Simulation summary

PET-OMAD-S (machine-learned potential) predicts that Mg₅Pt₅Sr₂ (Amm2, orthorhombic) has a volume per atom of 19.9 Å^3/atom.

PBEsol gives B2 AlSc (+1.2% biaxial strain in the (001) plane) a volume per atom of 18.8 Å^3/atom.